First-principles data

According to PBE, KAlSiS$_4$ (No. 82) has an average volume per atom of 25.8 Å³/atom. At the r2SCAN level, CaCuAs (No. 194) shows an average volume per atom of 19.8 Å³/atom.